Crystal	Symmetry	Method	E_mix (ref. Ag2CdI4 and Cu2CdI4, both I-42m) [meV/atom]
CuAg3Cd2I8	C2	HSE	1.688